Relaxed structures from a DFT study of these cases:
- bis(cyclopentadienyl)nickel adsorbed on a full inhibitor layer of aniline (bound by aniline → C6H6N* + ½ H2; 1.9 per nm²) on bare Ru(0001)
- the reaction NiCp2 → C10H9Ni* + H* (by C-H scission; NiCp2 = bis(cyclopentadienyl)nickel) at a full inhibitor layer of aniline (bound by aniline → C6H6N* + ½ H2; 1.9 per nm²) on bare Ru(0001)
- bis(cyclopentadienyl)nickel adsorbed on a full inhibitor layer of aniline (bound by aniline → C6H6N* + ½ H2; 1.9 per nm²), less one molecule per cell, on bare Ru(0001)
- the reaction NiCp2 → Ni(C5H5)* + C5H5* (NiCp2 = bis(cyclopentadienyl)nickel) at a full inhibitor layer of aniline (bound by aniline → C6H6N* + ½ H2; 1.9 per nm²), less one molecule per cell, on bare Ru(0001)
- the reaction NiCp2 → C10H9Ni* + H* (by C-H scission; NiCp2 = bis(cyclopentadienyl)nickel) at a full inhibitor layer of aniline (bound by aniline → C6H6N* + ½ H2; 1.9 per nm²), less one molecule per cell, on bare Ru(0001)
- the reaction [C6H5N]H* + NiCp2 → [C6H5N]Ni(C5H5)* + CpH (NiCp2 = bis(cyclopentadienyl)nickel) at a full inhibitor layer of aniline (bound by aniline → C6H6N* + ½ H2; 1.9 per nm²), less one molecule per cell, on bare Ru(0001)

They can include metastable forms and reference structures, such as a clean host or a free molecule. Learned potentials proposed many of the starting structures, and made any amorphous part.

A slab (C28H28N3NiRu100, net moment 2 μB), relaxed in r2SCAN+rVV10 with the first 50 atoms held:
160
Lattice="13.485 0 0 -6.7425 11.6784 0 0 0 27.5" pbc="T T F"
Ru 0 1.557 6
Ru 2.697 1.557 6
Ru 5.394 1.557 6
Ru 8.091 1.557 6
Ru 10.788 1.557 6
Ru -1.349 3.893 6
Ru 1.348 3.893 6
Ru 4.045 3.893 6
Ru 6.742 3.893 6
Ru 9.439 3.893 6
Ru -2.697 6.229 6
Ru 0 6.229 6
Ru 2.697 6.229 6
Ru 5.394 6.229 6
Ru 8.091 6.229 6
Ru -4.046 8.564 6
Ru -1.349 8.564 6
Ru 1.348 8.564 6
Ru 4.045 8.564 6
Ru 6.742 8.564 6
Ru -5.394 10.9 6
Ru -2.697 10.9 6
Ru 0 10.9 6
Ru 2.697 10.9 6
Ru 5.394 10.9 6
Ru 1.348 0.779 8.126
Ru 4.045 0.779 8.126
Ru 6.742 0.779 8.126
Ru 9.439 0.779 8.126
Ru 12.136 0.779 8.126
Ru 0 3.114 8.126
Ru 2.697 3.114 8.126
Ru 5.394 3.114 8.126
Ru 8.091 3.114 8.126
Ru 10.788 3.114 8.126
Ru -1.349 5.45 8.126
Ru 1.348 5.45 8.126
Ru 4.045 5.45 8.126
Ru 6.742 5.45 8.126
Ru 9.439 5.45 8.126
Ru -2.697 7.786 8.126
Ru 0 7.786 8.126
Ru 2.697 7.786 8.126
Ru 5.394 7.786 8.126
Ru 8.091 7.786 8.126
Ru -4.046 10.121 8.126
Ru -1.349 10.121 8.126
Ru 1.348 10.121 8.126
Ru 4.045 10.121 8.126
Ru 6.742 10.121 8.126
Ru 2.69 1.562 10.239
Ru 8.097 1.551 10.247
Ru -1.351 3.893 10.225
Ru 1.345 3.902 10.25
Ru 6.745 3.882 10.247
Ru 5.398 6.227 10.225
Ru -1.345 8.557 10.242
Ru 4.04 8.564 10.243
Ru 6.746 8.562 10.25
Ru -2.693 10.902 10.228
Ru 5.399 1.547 10.262
Ru -0.005 1.553 10.253
Ru 10.797 1.553 10.252
Ru 4.054 3.893 10.25
Ru 9.441 3.898 10.253
Ru -2.706 6.231 10.263
Ru 0.004 6.218 10.268
Ru 2.697 6.231 10.261
Ru 8.084 6.233 10.276
Ru -4.044 8.567 10.265
Ru 1.348 8.564 10.258
Ru -5.388 10.904 10.256
Ru -0.002 10.906 10.265
Ru 2.699 10.907 10.255
Ru 5.398 10.9 10.259
Ru 12.144 0.722 12.309
Ru 1.341 0.781 12.295
Ru 4.029 0.83 12.324
Ru 9.449 0.753 12.288
Ru 0.031 3.089 12.307
Ru 2.702 3.117 12.268
Ru 5.41 3.113 12.293
Ru 8.115 3.088 12.271
Ru 10.773 3.098 12.34
Ru 4.05 5.439 12.321
Ru 6.78 5.396 12.346
Ru -1.366 5.497 12.346
Ru 9.45 5.458 12.299
Ru -2.679 7.791 12.29
Ru 0.04 7.802 12.282
Ru 2.662 7.831 12.3
Ru 5.39 7.818 12.308
Ru -4.045 10.135 12.321
Ru 1.396 10.102 12.291
Ru 4.045 10.154 12.292
Ru 6.722 10.157 12.287
Ru 6.783 0.798 12.363
Ru 1.365 5.459 12.36
Ru 8.104 7.796 12.356
Ru -1.312 10.082 12.352
C 2.976 0.044 14.423
C 5.471 0.065 14.449
C -1.299 2.58 14.415
C -0.026 3.255 14.438
C -2.484 4.734 14.442
C 0.008 4.707 14.445
C 5.595 4.766 14.426
C 4.29 6.85 14.422
C 6.78 6.96 14.443
C 5.496 7.636 14.438
C -2.54 9.597 14.45
C 4.207 0.779 14.455
N 6.621 0.796 14.493
C 10.952 3.299 14.489
N 1.218 5.331 14.497
C -1.239 5.443 14.497
C 4.317 5.422 14.474
C 6.817 5.512 14.494
N 7.913 7.721 14.495
C -3.796 10.291 14.473
C -1.285 10.291 14.501
H 2.067 0.573 14.712
H 12.164 1.525 14.692
H 5.645 3.708 14.697
H 10.099 5.276 14.73
H 3.36 7.345 14.705
H -2.549 8.542 14.73
H 7.402 0.217 14.802
H 3.443 4.901 14.847
H 1.086 6.306 14.769
H 8.699 7.138 14.781
H 4.217 1.78 14.874
H 0.833 2.752 14.874
H 10.078 2.819 14.916
H 7.705 5.035 14.899
H -1.211 6.451 14.901
H 5.469 8.634 14.864
H 3.331 9.637 14.899
H -4.667 9.778 14.865
H -0.409 9.794 14.908
H 9.786 0.586 15.144
H 6.753 11.313 15.212
C 3.13 10.151 15.831
C 2.961 11.556 15.96
C 6.62 11.235 16.285
H 6.847 9.045 16.628
H -0.51 1.667 16.93
C 6.645 10.025 17.033
C 2.981 9.569 17.119
C 13.076 0.623 17.185
Ni 4.668 10.929 17.156
C 9.448 0.167 17.327
H 3.072 8.52 17.356
H 9.29 1.148 17.751
C 2.72 10.618 18.044
C 6.367 10.342 18.388
C 12.919 0.068 18.484
H 2.574 10.504 19.107
H 6.294 9.636 19.202
H 12.674 0.617 19.38

A slab (C28H28N3NiRu100, net moment 2 μB), relaxed in r2SCAN+rVV10 with the first 50 atoms held:
160
Lattice="13.485 0 0 -6.7425 11.6784 0 0 0 27.5" pbc="T T F"
Ru 0 1.557 6
Ru 2.697 1.557 6
Ru 5.394 1.557 6
Ru 8.091 1.557 6
Ru 10.788 1.557 6
Ru -1.349 3.893 6
Ru 1.348 3.893 6
Ru 4.045 3.893 6
Ru 6.742 3.893 6
Ru 9.439 3.893 6
Ru -2.697 6.229 6
Ru 0 6.229 6
Ru 2.697 6.229 6
Ru 5.394 6.229 6
Ru 8.091 6.229 6
Ru -4.046 8.564 6
Ru -1.349 8.564 6
Ru 1.348 8.564 6
Ru 4.045 8.564 6
Ru 6.742 8.564 6
Ru -5.394 10.9 6
Ru -2.697 10.9 6
Ru 0 10.9 6
Ru 2.697 10.9 6
Ru 5.394 10.9 6
Ru 1.348 0.779 8.126
Ru 4.045 0.779 8.126
Ru 6.742 0.779 8.126
Ru 9.439 0.779 8.126
Ru 12.136 0.779 8.126
Ru 0 3.114 8.126
Ru 2.697 3.114 8.126
Ru 5.394 3.114 8.126
Ru 8.091 3.114 8.126
Ru 10.788 3.114 8.126
Ru -1.349 5.45 8.126
Ru 1.348 5.45 8.126
Ru 4.045 5.45 8.126
Ru 6.742 5.45 8.126
Ru 9.439 5.45 8.126
Ru -2.697 7.786 8.126
Ru 0 7.786 8.126
Ru 2.697 7.786 8.126
Ru 5.394 7.786 8.126
Ru 8.091 7.786 8.126
Ru -4.046 10.121 8.126
Ru -1.349 10.121 8.126
Ru 1.348 10.121 8.126
Ru 4.045 10.121 8.126
Ru 6.742 10.121 8.126
Ru 2.691 1.562 10.239
Ru 8.098 1.551 10.247
Ru -1.35 3.894 10.225
Ru 1.346 3.903 10.249
Ru 6.745 3.882 10.247
Ru 5.398 6.228 10.224
Ru -1.344 8.557 10.242
Ru 4.041 8.564 10.243
Ru 6.747 8.562 10.25
Ru -2.692 10.902 10.228
Ru 5.399 1.547 10.262
Ru -0.005 1.554 10.252
Ru 10.798 1.553 10.253
Ru 4.054 3.894 10.25
Ru 9.441 3.899 10.253
Ru -2.706 6.232 10.262
Ru 0.005 6.219 10.268
Ru 2.698 6.232 10.261
Ru 8.085 6.233 10.275
Ru -4.044 8.566 10.264
Ru 1.349 8.564 10.259
Ru -5.388 10.904 10.256
Ru -0.002 10.907 10.266
Ru 2.699 10.907 10.255
Ru 5.399 10.9 10.259
Ru 12.143 0.723 12.31
Ru 1.342 0.781 12.295
Ru 4.03 0.831 12.324
Ru 9.448 0.752 12.288
Ru 0.032 3.089 12.304
Ru 2.702 3.118 12.268
Ru 5.411 3.114 12.294
Ru 8.115 3.087 12.271
Ru 10.774 3.098 12.341
Ru 4.051 5.441 12.319
Ru 6.781 5.396 12.345
Ru -1.364 5.497 12.343
Ru 9.451 5.458 12.3
Ru -2.678 7.791 12.29
Ru 0.041 7.802 12.283
Ru 2.662 7.83 12.301
Ru 5.391 7.818 12.308
Ru -4.044 10.135 12.318
Ru -1.311 10.082 12.35
Ru 1.396 10.103 12.292
Ru 4.045 10.154 12.292
Ru 6.722 10.157 12.287
Ru 6.783 0.797 12.364
Ru 1.365 5.458 12.36
Ru 8.105 7.795 12.356
C 2.977 0.047 14.421
C 5.472 0.061 14.449
C -1.309 2.574 14.411
C -0.034 3.247 14.434
C -2.491 4.729 14.443
C 0.002 4.699 14.444
C 5.594 4.762 14.424
C 4.29 6.846 14.42
C 6.78 6.955 14.443
C 5.496 7.632 14.438
C -2.545 9.596 14.447
C 4.209 0.778 14.455
N 6.622 0.789 14.495
C 10.943 3.294 14.489
N 1.213 5.322 14.497
C -1.245 5.436 14.494
C 4.317 5.418 14.472
C 6.817 5.507 14.493
N 7.912 7.716 14.495
C -3.799 10.294 14.47
C -1.289 10.287 14.499
H 2.069 0.577 14.711
H 12.153 1.519 14.688
H 5.644 3.704 14.694
H 10.094 5.273 14.732
H 3.36 7.34 14.703
H -2.557 8.541 14.725
H 7.402 0.206 14.802
H 3.442 4.896 14.841
H 1.082 6.296 14.773
H 8.699 7.133 14.781
H 4.222 1.78 14.873
H 0.823 2.742 14.871
H 10.068 2.813 14.913
H 7.705 5.029 14.895
H -1.216 6.445 14.897
H 5.47 8.628 14.867
H 3.362 9.638 14.865
H -4.673 9.782 14.857
H -0.413 9.787 14.903
H 9.741 0.57 15.194
H 6.759 11.356 15.192
C 3.159 10.119 15.814
C 2.949 11.512 15.987
C 6.638 11.264 16.266
H 6.927 9.078 16.582
H -0.536 1.678 16.938
C 6.702 10.048 16.999
C 3.047 9.494 17.084
Ni 4.697 10.9 17.148
C 13.076 0.634 17.18
H 3.169 8.441 17.288
C 9.448 0.074 17.365
H 9.263 1.035 17.82
C 2.766 10.506 18.043
C 6.429 10.343 18.36
C 12.945 0.061 18.472
H 2.634 10.354 19.103
H 6.389 9.628 19.167
H 12.702 0.594 19.378

A slab (C28H28N3NiRu100), relaxed in r2SCAN+rVV10 with the first 50 atoms held:
160
Lattice="13.485 0 0 -6.7425 11.6784 0 0 0 27.5" pbc="T T F"
Ru 0 1.557 6
Ru 2.697 1.557 6
Ru 5.394 1.557 6
Ru 8.091 1.557 6
Ru 10.788 1.557 6
Ru -1.349 3.893 6
Ru 1.348 3.893 6
Ru 4.045 3.893 6
Ru 6.742 3.893 6
Ru 9.439 3.893 6
Ru -2.697 6.229 6
Ru 0 6.229 6
Ru 2.697 6.229 6
Ru 5.394 6.229 6
Ru 8.091 6.229 6
Ru -4.046 8.564 6
Ru -1.349 8.564 6
Ru 1.348 8.564 6
Ru 4.045 8.564 6
Ru 6.742 8.564 6
Ru -5.394 10.9 6
Ru -2.697 10.9 6
Ru 0 10.9 6
Ru 2.697 10.9 6
Ru 5.394 10.9 6
Ru 1.348 0.779 8.126
Ru 4.045 0.779 8.126
Ru 6.742 0.779 8.126
Ru 9.439 0.779 8.126
Ru 12.136 0.779 8.126
Ru 0 3.114 8.126
Ru 2.697 3.114 8.126
Ru 5.394 3.114 8.126
Ru 8.091 3.114 8.126
Ru 10.788 3.114 8.126
Ru -1.349 5.45 8.126
Ru 1.348 5.45 8.126
Ru 4.045 5.45 8.126
Ru 6.742 5.45 8.126
Ru 9.439 5.45 8.126
Ru -2.697 7.786 8.126
Ru 0 7.786 8.126
Ru 2.697 7.786 8.126
Ru 5.394 7.786 8.126
Ru 8.091 7.786 8.126
Ru -4.046 10.121 8.126
Ru -1.349 10.121 8.126
Ru 1.348 10.121 8.126
Ru 4.045 10.121 8.126
Ru 6.742 10.121 8.126
Ru 2.689 1.56 10.239
Ru -1.345 3.896 10.231
Ru 1.347 3.898 10.248
Ru 4.053 3.89 10.245
Ru 6.747 3.88 10.248
Ru 9.44 3.897 10.245
Ru 5.399 6.225 10.22
Ru -1.344 8.558 10.236
Ru 4.043 8.557 10.239
Ru 6.749 8.56 10.245
Ru -2.697 10.905 10.222
Ru 5.395 1.55 10.266
Ru 10.785 1.549 10.256
Ru -0.001 1.556 10.256
Ru 8.101 1.555 10.251
Ru -2.703 6.232 10.26
Ru 0.002 6.217 10.266
Ru 2.694 6.231 10.257
Ru 8.085 6.229 10.269
Ru -4.047 8.56 10.26
Ru 1.35 8.575 10.267
Ru -5.39 10.903 10.253
Ru 0.014 10.909 10.274
Ru 2.689 10.91 10.251
Ru 5.407 10.896 10.251
Ru 12.195 0.749 12.278
Ru 1.347 0.768 12.308
Ru 4.026 0.823 12.321
Ru 0.035 3.09 12.34
Ru 2.708 3.12 12.268
Ru 5.416 3.116 12.296
Ru 8.117 3.085 12.277
Ru 10.792 3.12 12.324
Ru 4.051 5.437 12.309
Ru 6.783 5.39 12.333
Ru -1.365 5.507 12.343
Ru 9.45 5.453 12.291
Ru -2.692 7.795 12.284
Ru 0.022 7.805 12.273
Ru 2.675 7.781 12.276
Ru 5.4 7.799 12.307
Ru -4.06 10.104 12.339
Ru -1.341 10.089 12.293
Ru 4.075 10.105 12.319
Ru 6.725 10.155 12.28
Ru 6.751 0.831 12.356
Ru 9.446 0.796 12.371
Ru 1.374 5.475 12.352
Ru 8.102 7.777 12.351
Ru 1.381 10.085 12.387
H 4 10.074 14.091
C 2.936 10.646 14.099
C 2.764 0.137 14.406
C -2.411 4.749 14.423
C 5.604 4.739 14.364
C 4.331 6.838 14.43
C 6.823 6.906 14.444
C 5.55 7.603 14.442
C -2.995 9.558 14.411
C -1.66 10.122 14.421
H 0.383 11.265 14.387
C -1.519 11.556 14.386
N 6.517 0.407 14.463
C 9.812 0.362 14.538
C 4.072 0.738 14.45
C -1.092 2.672 14.454
C 11.104 3.313 14.466
C 0.126 3.417 14.472
C 0.074 4.867 14.456
C 4.334 5.41 14.455
C -1.213 5.53 14.491
N 1.251 5.541 14.507
C 6.839 5.46 14.474
N 7.965 7.648 14.496
C -4.148 10.391 14.49
H 10.822 0.751 14.57
H 5.646 3.67 14.588
H 1.91 0.757 14.693
H 10.137 5.234 14.701
H 1.067 6.526 14.707
H 8.742 7.036 14.745
H 3.416 7.343 14.733
H -3.105 8.521 14.725
H 12.46 1.631 14.761
H 3.457 4.901 14.837
H -5.081 9.968 14.841
H 4.191 1.734 14.855
H 10.256 2.798 14.902
H 1.025 2.978 14.891
H 7.72 4.955 14.862
H -1.249 6.544 14.879
H 5.553 8.593 14.885
H -0.866 9.563 14.908
H 1.764 8.963 15.027
C 1.994 10.019 15.003
C 9.092 0.5 15.81
C 1.755 10.906 16.095
Ni 7.137 0.97 16.163
H 5.03 2.98 16.34
H 9.533 1.133 16.57
C 5.709 2.376 16.919
H 7.496 3.693 17.121
H 1.42 10.551 17.06
H 4.487 0.536 17.325
C 6.996 2.764 17.347
C 5.401 1.087 17.481
C 7.511 1.684 18.119
C 6.5 0.681 18.245
H 8.488 1.646 18.578
H -0.144 11.426 18.778

A slab (C28H28N3NiRu100, net moment 0.1 μB), relaxed in r2SCAN+rVV10 with the first 50 atoms held:
160
Lattice="13.485 0 0 -6.7425 11.6784 0 0 0 27.5" pbc="T T F"
Ru 0 1.557 6
Ru 2.697 1.557 6
Ru 5.394 1.557 6
Ru 8.091 1.557 6
Ru 10.788 1.557 6
Ru -1.349 3.893 6
Ru 1.348 3.893 6
Ru 4.045 3.893 6
Ru 6.742 3.893 6
Ru 9.439 3.893 6
Ru -2.697 6.229 6
Ru 0 6.229 6
Ru 2.697 6.229 6
Ru 5.394 6.229 6
Ru 8.091 6.229 6
Ru -4.046 8.564 6
Ru -1.349 8.564 6
Ru 1.348 8.564 6
Ru 4.045 8.564 6
Ru 6.742 8.564 6
Ru -5.394 10.9 6
Ru -2.697 10.9 6
Ru 0 10.9 6
Ru 2.697 10.9 6
Ru 5.394 10.9 6
Ru 1.348 0.779 8.126
Ru 4.045 0.779 8.126
Ru 6.742 0.779 8.126
Ru 9.439 0.779 8.126
Ru 12.136 0.779 8.126
Ru 0 3.114 8.126
Ru 2.697 3.114 8.126
Ru 5.394 3.114 8.126
Ru 8.091 3.114 8.126
Ru 10.788 3.114 8.126
Ru -1.349 5.45 8.126
Ru 1.348 5.45 8.126
Ru 4.045 5.45 8.126
Ru 6.742 5.45 8.126
Ru 9.439 5.45 8.126
Ru -2.697 7.786 8.126
Ru 0 7.786 8.126
Ru 2.697 7.786 8.126
Ru 5.394 7.786 8.126
Ru 8.091 7.786 8.126
Ru -4.046 10.121 8.126
Ru -1.349 10.121 8.126
Ru 1.348 10.121 8.126
Ru 4.045 10.121 8.126
Ru 6.742 10.121 8.126
Ru 2.692 1.559 10.24
Ru -1.348 3.895 10.232
Ru 4.052 3.887 10.245
Ru 9.438 3.896 10.249
Ru 5.397 6.222 10.221
Ru -1.347 8.557 10.235
Ru 4.046 8.561 10.228
Ru 6.748 8.552 10.242
Ru -2.697 10.906 10.225
Ru 5.405 10.891 10.238
Ru 0.004 1.559 10.261
Ru 5.394 1.551 10.268
Ru 8.1 1.555 10.258
Ru 10.783 1.557 10.254
Ru 1.345 3.899 10.251
Ru 6.744 3.88 10.251
Ru -2.706 6.232 10.261
Ru 0.002 6.214 10.265
Ru 2.694 6.224 10.258
Ru 8.083 6.23 10.271
Ru -4.047 8.563 10.259
Ru 1.346 8.566 10.257
Ru -5.386 10.9 10.254
Ru 0.005 10.912 10.269
Ru 2.705 10.903 10.254
Ru 1.361 0.789 12.314
Ru 4.03 0.827 12.344
Ru 12.165 0.752 12.278
Ru 0.031 3.104 12.343
Ru 2.703 3.12 12.27
Ru 5.411 3.117 12.296
Ru 8.112 3.093 12.283
Ru 10.788 3.121 12.33
Ru 4.049 5.435 12.313
Ru 6.778 5.403 12.332
Ru -1.369 5.51 12.342
Ru 9.448 5.455 12.295
Ru -2.694 7.796 12.282
Ru 0.018 7.803 12.267
Ru 2.682 7.79 12.271
Ru 5.386 7.818 12.308
Ru 8.103 7.787 12.349
Ru -4.043 10.113 12.336
Ru -1.333 10.09 12.299
Ru 1.373 10.095 12.333
Ru 4.032 10.106 12.318
Ru 6.715 10.129 12.291
Ru 6.761 0.825 12.357
Ru 9.454 0.782 12.361
Ru 1.368 5.478 12.355
H 6.732 11.651 13.388
C 2.982 10.593 14.004
C 2.884 0.181 14.445
C -2.447 4.763 14.419
C 5.548 4.815 14.399
C 4.313 6.936 14.413
C 6.802 6.971 14.441
C 5.539 7.685 14.441
C -2.899 9.596 14.421
C -1.561 10.148 14.435
H 0.503 11.295 14.407
C -1.401 11.582 14.419
C 9.939 0.255 14.53
N 6.633 0.431 14.491
H 10.932 0.681 14.475
C 4.192 0.766 14.481
C -1.113 2.704 14.497
C 11.08 3.327 14.485
C 0.097 3.453 14.485
C 0.039 4.902 14.459
C 4.294 5.506 14.463
C 6.796 5.521 14.474
C -1.253 5.554 14.49
N 1.214 5.58 14.505
N 7.956 7.694 14.491
C -4.047 10.434 14.493
H 2.043 0.807 14.741
H 5.562 3.752 14.652
H 10.095 5.246 14.685
H 1.031 6.566 14.702
H 3.404 7.462 14.699
H -3.018 8.555 14.72
H 12.447 1.671 14.816
H 4.325 1.775 14.846
H 3.406 5.017 14.846
H 8.724 7.074 14.75
H -4.981 10.018 14.849
H 10.23 2.801 14.906
H 1.003 3.021 14.898
H 7.673 5.012 14.865
H -1.3 6.57 14.873
H 5.539 8.688 14.856
H 1.733 8.924 14.858
H -0.766 9.57 14.898
C 2.073 9.951 14.916
C 9.287 0.349 15.835
C 1.896 10.773 16.063
Ni 7.367 1.007 16.168
H 6.678 3.873 16.536
H 9.782 0.905 16.623
H 4.724 2.04 16.85
C 6.773 2.925 17.038
H 1.515 10.408 17.007
C 5.736 1.95 17.212
C 7.921 2.424 17.665
H 8.89 2.9 17.696
C 6.224 0.888 18.012
H 5.669 0.02 18.331
C 7.592 1.153 18.251
H 8.279 0.519 18.791

A slab (C28H28N3NiRu100), relaxed in r2SCAN+rVV10 with the first 50 atoms held:
160
Lattice="13.485 0 0 -6.7425 11.6784 0 0 0 27.5" pbc="T T F"
Ru 0 1.557 6
Ru 2.697 1.557 6
Ru 5.394 1.557 6
Ru 8.091 1.557 6
Ru 10.788 1.557 6
Ru -1.349 3.893 6
Ru 1.348 3.893 6
Ru 4.045 3.893 6
Ru 6.742 3.893 6
Ru 9.439 3.893 6
Ru -2.697 6.229 6
Ru 0 6.229 6
Ru 2.697 6.229 6
Ru 5.394 6.229 6
Ru 8.091 6.229 6
Ru -4.046 8.564 6
Ru -1.349 8.564 6
Ru 1.348 8.564 6
Ru 4.045 8.564 6
Ru 6.742 8.564 6
Ru -5.394 10.9 6
Ru -2.697 10.9 6
Ru 0 10.9 6
Ru 2.697 10.9 6
Ru 5.394 10.9 6
Ru 1.348 0.779 8.126
Ru 4.045 0.779 8.126
Ru 6.742 0.779 8.126
Ru 9.439 0.779 8.126
Ru 12.136 0.779 8.126
Ru 0 3.114 8.126
Ru 2.697 3.114 8.126
Ru 5.394 3.114 8.126
Ru 8.091 3.114 8.126
Ru 10.788 3.114 8.126
Ru -1.349 5.45 8.126
Ru 1.348 5.45 8.126
Ru 4.045 5.45 8.126
Ru 6.742 5.45 8.126
Ru 9.439 5.45 8.126
Ru -2.697 7.786 8.126
Ru 0 7.786 8.126
Ru 2.697 7.786 8.126
Ru 5.394 7.786 8.126
Ru 8.091 7.786 8.126
Ru -4.046 10.121 8.126
Ru -1.349 10.121 8.126
Ru 1.348 10.121 8.126
Ru 4.045 10.121 8.126
Ru 6.742 10.121 8.126
Ru 2.693 1.559 10.24
Ru -1.346 3.896 10.231
Ru 4.053 3.887 10.245
Ru 9.439 3.897 10.247
Ru 5.398 6.223 10.22
Ru -1.346 8.557 10.234
Ru 4.047 8.562 10.229
Ru 6.748 8.552 10.242
Ru -2.697 10.908 10.226
Ru 5.405 10.891 10.24
Ru 0.005 1.559 10.261
Ru 5.394 1.551 10.27
Ru 8.099 1.556 10.254
Ru 10.784 1.557 10.252
Ru 1.345 3.9 10.25
Ru 6.744 3.882 10.251
Ru -2.705 6.232 10.26
Ru 0.002 6.214 10.265
Ru 2.693 6.225 10.256
Ru 8.084 6.23 10.27
Ru -4.048 8.563 10.259
Ru 1.347 8.567 10.259
Ru -5.386 10.901 10.253
Ru 0.007 10.912 10.268
Ru 2.705 10.902 10.255
Ru 1.361 0.788 12.315
Ru 4.03 0.826 12.349
Ru 12.165 0.753 12.278
Ru 0.033 3.104 12.343
Ru 2.705 3.119 12.271
Ru 5.412 3.116 12.297
Ru 8.112 3.091 12.28
Ru 10.79 3.123 12.328
Ru 4.049 5.437 12.309
Ru 6.78 5.4 12.338
Ru -1.369 5.511 12.343
Ru 9.448 5.456 12.294
Ru -2.695 7.796 12.281
Ru 0.019 7.803 12.268
Ru 2.681 7.79 12.272
Ru 5.387 7.816 12.308
Ru 8.101 7.787 12.349
Ru -4.045 10.108 12.339
Ru -1.336 10.088 12.295
Ru 1.377 10.093 12.337
Ru 4.031 10.109 12.325
Ru 6.714 10.129 12.292
Ru 6.764 0.824 12.359
Ru 9.452 0.788 12.352
Ru 1.371 5.478 12.355
H 6.732 11.654 13.388
C 2.98 10.6 14.016
C 2.88 0.17 14.447
C -2.438 4.774 14.413
C 5.579 4.799 14.378
C 4.319 6.905 14.415
C 6.809 6.963 14.444
C 5.538 7.666 14.441
C -2.933 9.569 14.416
C -1.587 10.103 14.429
H 0.492 11.223 14.378
C -1.411 11.533 14.404
C 9.912 0.283 14.509
N 6.631 0.365 14.476
C 4.197 0.738 14.482
H 10.903 0.716 14.454
C -1.112 2.709 14.495
C 11.083 3.338 14.48
C 0.101 3.454 14.484
C 0.049 4.903 14.459
C 4.314 5.475 14.454
C 6.818 5.515 14.479
C -1.241 5.56 14.49
N 1.225 5.578 14.505
N 7.956 7.697 14.493
C -4.068 10.425 14.494
H 5.611 3.73 14.601
H 2.049 0.805 14.75
H 10.106 5.261 14.68
H 1.044 6.564 14.701
H 3.405 7.42 14.706
H -3.065 8.531 14.72
H 12.443 1.676 14.815
H 3.435 4.974 14.845
H 8.728 7.081 14.751
H -5.008 10.02 14.849
H 4.346 1.731 14.886
H 10.233 2.817 14.907
H 1.005 3.018 14.898
H 7.693 5.01 14.88
H -1.285 6.576 14.874
H 5.527 8.668 14.858
H 1.785 8.926 14.914
H -0.798 9.518 14.892
C 2.095 9.962 14.943
C 9.275 0.391 15.819
C 1.909 10.81 16.086
Ni 7.307 0.864 16.188
H 5.351 3.002 16.393
H 9.745 1.002 16.58
C 5.974 2.335 16.966
H 1.63 10.425 17.058
H 7.848 3.509 17.233
H 4.617 0.573 17.298
C 7.276 2.614 17.422
C 5.566 1.053 17.483
C 6.621 0.541 18.244
C 7.705 1.471 18.158
H 8.672 1.344 18.621
H -0.098 11.264 18.745
